When Ag2ZnGeSeS3 [Cm] is calculated with HSE06, the theoretical E_g (direct) is 1.44 eV. We ran RPBE on cubic IrNi3Si8 [Pm-3m] (remark: on (111)) and found that its areal double-layer capacitance C_dl from DFT-RPBE is 13.0 μF/cm² and its E_pzc from RPBE is -0.06 V. We ran PBEsol on orthorhombic Nb8SrO14 [Pbam] and found that its shear modulus G is 104 GPa and its E is 262 GPa. We ran r2SCAN+rVV10 on CoCd4In7Sn4As16 [I-4] and found that its total magnetic moment per atom is 0.06 μ_B/atom. When TiFe [Pm-3m] is calculated with r2SCAN, the shear modulus G is 117 GPa and the E is 295 GPa. We ran r2SCAN+U+rVV10 on a (021)-oriented orthorhombic Pt3CoO6 surface [Cmmm] and found that its specific surface energy is 1.62 J m⁻². We ran r2SCAN+rVV10 on monoclinic GaInTe [P2_1/m] and found that its total magnetic moment per atom is 0.00 μ_B/atom. When a (110)-oriented cubic K2Cs surface [Fd-3m] is calculated with RPBE, the work function is 2.05 eV.